Calculated properties

formula	case	theory	remark	result
dissociation of adsorbed SiH$_4$ to adsorbed SiH$_3$ and H on Ru(10-15) with 1.8 preadsorbed acetylacetonate ligands per nm²	1.69 nm² cell, acac: acetylacetonate	harmonic transition-state theory on r2SCAN+rVV10//rev-vdW-DF2	the same calculation in rev-vdW-DF2 missed its lab check on clean surfaces' barriers	log10 of the reverse rate constant in s⁻¹ at 300 °C, per site at unit coverages 11.0; decadic logarithm of the reactive sticking coefficient at 300 °C in the absence of blocking by the layer 0.0
the reaction SiH2Cl2* → SiHCl2* + H* on Si-terminated IrSi(011) (axes b < a < c) precovered with 8.9 Cl per nm²	1.57 nm² cell	harmonic transition-state theory on rev-vdW-DF2	this method missed its lab check on clean surfaces' barriers; the layer rearranges into a higher form than its reference, and a lower one may exist; an adsorbed state may be short-lived	log10 of the reverse rate constant in s⁻¹ at 300 °C, per site at unit coverages -1.0
CH$_2$CHCH$_2$* dissociation to CH$_2$CHCH* + H* on the Si-terminated (011) surface of MnP-type RhSi, axes ordered b < a < c, with a precoverage of 10.1 Si per nm²	cell cross-section 1.58 nm^2	harmonic transition-state theory on r2SCAN+rVV10//rev-vdW-DF2	the same calculation in rev-vdW-DF2 missed its lab check on clean surfaces' barriers; the surface itself rearranges; the search may have missed a lower arrangement of the layer	log10 of the reverse rate constant in s⁻¹ at 300 °C, per site at unit coverages -4.8
elementary reaction SiH$_3$CH$_3$* → SiH$_2$CH$_3$* + H* on the Si-terminated (111) surface of C54-phase TiSi$_2$ at a preadsorbed Ti coverage of 17.6 nm⁻²	cell cross-section 1.36 nm^2	harmonic transition-state theory on r2SCAN+rVV10//rev-vdW-DF2	the same calculation in rev-vdW-DF2 missed its lab check on clean surfaces' barriers; may include the slab's own magnetism; the program warned about an electronic state; an adsorbed state may be short-lived	log10 of the reverse rate constant in s⁻¹ at 300 °C, per site at unit coverages 6.0
SiIOH(a) → OH(a) + SiI(a) at the Si-terminated MoSi$_2$(112) surface, tetragonal polymorph	-	harmonic transition-state theory on RPBE//rev-vdW-DF2	the surface itself rearranges	log10 of the reverse rate constant in s⁻¹ at 300 °C, per site at unit coverages 5.6
elementary step MoOCl$_4$* + SiI$_3$* → MoOCl$_3$* + SiClI$_3$* on Si-terminated Mo$_5$Si$_3$(110)	-	harmonic transition-state theory on rev-vdW-DF2	this method missed its lab check on barriers; a bond is so stretched that an adsorbate may be little more than its pieces; a much lower path may exist; the path's real top is probably higher; only an estimate, as no saddle converged	log10 of the reverse rate constant in s⁻¹ at 300 °C, per site at unit coverages -18.4
reaction Al(C2H5)2(EtCp)* → Al(C2H5)2* + (EtCp)* on Al/Ru-terminated RuAl(110)	-	harmonic transition-state theory on rev-vdW-DF2	this method missed its lab check on barriers	log10 of the reverse rate constant in s⁻¹ at 300 °C, per site at unit coverages 8.6; log₁₀ of the surface reaction probability per collision from the gas phase at 300 °C 0.0
CH$_3$Br_ad → CH$_3$_ad + Br_ad on the (010) facet of ScSi terminated by both Sc and Si (axis lengths c < a < b)	-	harmonic transition-state theory on r2SCAN+rVV10//rev-vdW-DF2	the same calculation in rev-vdW-DF2 missed its lab check on barriers	log10 of the reverse rate constant in s⁻¹ at 300 °C, per site at unit coverages -12.1; log₁₀ of the surface reaction probability per collision from the gas phase at 300 °C 0.0